Simulation summary

ensemble Monte Carlo (on r2SCAN's valleys corrected by HSE06) gives Mg2SiSe4 [I-4] (bands: hse06, direction: fastest, kelvin: 300, field: 100, length: 50) a transient electron drift velocity averaged over the initial 50 nm at 100 kV/cm of 1.27 10⁷ cm/s and a longitudinal electron mobility (∥ E, Monte Carlo) of 350 cm² V⁻¹ s⁻¹.
ensemble Monte Carlo (on r2SCAN's valleys corrected by HSE06, with an input set by hand) gives SnInAgSe4 [I-4, no. 82] (bands: hse06, direction: fastest, kelvin: 300, field: 100, length: 50, deformation: 0.65) (remark: with an input chosen by hand) a transient electron drift velocity averaged over the initial 50 nm at 100 kV/cm of 2.85 10⁷ cm/s and a longitudinal electron mobility (∥ E, Monte Carlo) of 760 cm² V⁻¹ s⁻¹.
ensemble Monte Carlo (on r2SCAN's valleys corrected by HSE06, with an input set by hand) gives SnMgAg2S4 [I-42m, no. 121] (bands: hse06, direction: fastest, kelvin: 300, field: 100, length: 50, deformation: 0.855) (remark: with an input chosen by hand) a transient electron drift velocity averaged over the initial 50 nm at 100 kV/cm of 2.07 10⁷ cm/s and a longitudinal electron mobility (∥ E, Monte Carlo) of 530 cm² V⁻¹ s⁻¹.
ensemble Monte Carlo (on r2SCAN's valleys corrected by HSE06) predicts that aluminium sulfide [R-3c, no. 167] (remark: with couplings borrowed from higher states) has a transient electron drift velocity averaged over the initial 50 nm at 100 kV/cm of 0.90 10⁷ cm/s and an electron drift velocity at 100 kV/cm of 0.94 10⁷ cm/s.